DFT results

crystal	symmetry	system	method	remark	result
Ti6PtIn	Pm-3	at 1.5 GPa	rev-vdW-DF2	-	average DOS within approximately ±0.2 eV of the Fermi level 1.224 states/eV per atom
LaPd2Al2	P4/nmm	-	optB88-vdW	-	average DOS within approximately ±0.2 eV of the Fermi level 0.718 states/eV per atom
cadmium tin sulfide (CdSn$_{2}$S$_{3}$)	I4/mmm	-	DFT (LDA)	-	average DOS within approximately ±0.2 eV of the Fermi level 0.058 states/eV per atom
NbTi$_{2}$S$_{3}$Te$_{3}$	P3m1	-	SOGGA	doubtful	average DOS within approximately ±0.2 eV of the Fermi level 0.665 states/eV per atom
SnHf$_{2}$Se$_{4}$Te$_{2}$	C2/m	-	rev-vdW-DF2	-	average DOS within approximately ±0.2 eV of the Fermi level 0.299 states/eV per atom
Ta-V-Pd compound Ta$_{6}$V$_{2}$Pd	Immm	-	hybrid DFT (HSE06)	-	average DOS within approximately ±0.2 eV of the Fermi level 0.637 states/eV per atom
scandium titanium nitride (Sc$_{3}$Ti$_{2}$N$_{4}$)	R-3m	-	hybrid DFT (HSE06)	-	average DOS within approximately ±0.2 eV of the Fermi level 0.283 states/eV per atom
Co-Ag compound CoAg$_{7}$	Fm-3m	on the lattice of CoPd7	HSE12	-	average DOS within approximately ±0.2 eV of the Fermi level 0.219 states/eV per atom; spin polarisation near the Fermi level 0.73 %; largest atomic spin magnetic moment 2.046 μB
zirconium ruthenium aluminum carbide (Zr$_{4}$RuAlC$_{2}$)	P-6m2	at 4 GPa	DFT (LDA)	-	average DOS within approximately ±0.2 eV of the Fermi level 0.613 states/eV per atom
yttrium nickel germanide (Y$_{6}$NiGe$_{2}$)	P-62m	+1% biaxial strain in the (10-10) plane	hybrid DFT (HSE06)	-	average DOS within approximately ±0.2 eV of the Fermi level 0.979 states/eV per atom
Au-In-Bi compound Au$_{3}$InBi	P3m1	+2% biaxial strain in the (0001) plane	WC	-	average DOS within approximately ±0.2 eV of the Fermi level 0.369 states/eV per atom; mean in-plane stress (negative in compression) 2.486 GPa
scandium magnesium zinc oxide (Sc$_{6}$MgZnO$_{2}$)	Fm-3m	+0.8% biaxial strain in the (110) plane	r2SCAN+D3(BJ)	-	average DOS within approximately ±0.2 eV of the Fermi level 0.479 states/eV per atom; strain energy 1.573 meV/atom; mean in-plane stress (negative in compression) 1.834 GPa